interstitially incorporated Mo in amorphous Nb2O5 (charge +5, Fermi level at mid-gap, mean over cells' lowest sites) was studied in r²SCAN+rVV10 on r²SCAN geometries (remark: not checked against measurements; a learned potential made the glass), where its E_sol vs. bulk Mo equals -4.88 eV and its dissolution energy with respect to a free Mo atom equals -10.87 eV. Cleavage on the (111) plane of Rh (space group Fm-3m) (cut between atomic planes 2.19 Å apart) was studied in r²SCAN+rVV10 on r²SCAN geometries (remark: not checked against measurements), where its work of cleavage into two relaxed (1×1) surfaces equals 5.31 J/m², its rigid W_sep (both faces together, unrelaxed) equals 5.38 J/m² and its maximum traction under rigid separation (estimated at the r2SCAN peak-traction opening) equals 37.1 GPa. gaseous TeEt2 (name: diethyltellurium) was studied in ωB97M-V//ωB97X-D3(BJ) (remark: the ion is at best metastable), where its Te(5p) character of the attached electron's orbital after anion fragmentation equals 96 % and its rms radius of the added electron's orbital after fragmentation of the anion equals 1.8 Å. Within r²SCAN+rVV10, one lithium atom on an unsupported 1T-phase ZrS2 monolayer with one sulfur vacancy on the upper side (where it lands from above) (remark: this method missed its lab check) is found to have an out-of-plane position relative to the sheet centre plane of 2.74 Å.